Compound  Space group  Theory  Energy relative to the composition-weighted average of TiSiO4 and ZrSiO4 in their F-43m forms [meV atom⁻¹]
ZrTiSi2O8  P-4m2, no. 115  SevenNet-l3i5 (machine-learned potential)  4.315